LAK run on ZrCl₃ in P6₃/mcm, #193 (remark: in its own antiferromagnetic order) finished: net magnetic moment = 0.00 μB/atom
r2SCAN+rVV10 run on Rb₆I₂Cl₃ in C2/m, #12 finished: net magnetic moment = 0.00 μB/atom
r2SCAN+U+rVV10 run on Ti₃AtCl₇ in P1, #1 finished: net magnetic moment = 0.00 μB/atom
r2SCAN run on CsV₄S₈ in C2, #5 finished: net magnetic moment = 0.38 μB/atom
r2SCAN+rVV10 run on YTa₆Cl₁₈ in R3̄, #148 finished: net magnetic moment = 0.00 μB/atom
r2SCAN+rVV10 run on Ba₂PtAl in R3m, #160 finished: net magnetic moment = 0.00 μB/atom
r2SCAN+rVV10 run on PaOBr in P2/m, #10 finished: net magnetic moment = 0.00 μB/atom
r2SCAN run on NaTeF₆ in P312, #149 finished: net magnetic moment = 0.00 μB/atom